DFT results

KS₃Ta (space group P6₃mc, No. 186) was studied in DFT-r2SCAN, where its magnetization M equals 0.00 μB/atom.
MgO₄PRb (space group R3̄, No. 148) was studied in r2SCAN+rVV10, where its magnetization M equals 0.00 μB/atom.
Within r2SCAN+U, AgF₅KNi (space group Pmmm, No. 47) is found to have a magnetization M of 0.00 μB/atom.
Within DFT-r2SCAN, Mn₂NRbTe (space group I4mm, No. 107) is found to have a magnetization M of 0.00 μB/atom.
Within DFT-PBE, AuNaPd₂Sb (space group P4/nmm, No. 129) is found to have a magnetization M of 0.00 μB/atom.
Within DFT-r2SCAN, LaScSb (space group I4/mmm) is found to have a magnetization M of 0.60 μB/atom.
Within DFT-r2SCAN, AsNiTi (space group F4̄3m, No. 216) is found to have a magnetization M of 0.00 μB/atom.
Fe₃O₆V (space group Pna2₁, No. 33) was studied in r2SCAN+U+rVV10 (remark: the magnetic order is undecided), where its magnetization M equals 0.30 μB/atom.
Within r2SCAN+U, O₁₄Rb₃V₅ (space group P31m, No. 157) is found to have a magnetization M of 0.00 μB/atom.
RbS (space group P6₃/mmc, No. 194) was studied in r2SCAN+rVV10, where its magnetization M equals 0.00 μB/atom.
Within r2SCAN+rVV10, Br₆CsFr₂Y (space group I4/m, No. 87) is found to have a magnetization M of 0.00 μB/atom.
Within r2SCAN+rVV10, Cl₆Na₃W (space group P2₁/c, No. 14) is found to have a magnetization M of 0.00 μB/atom.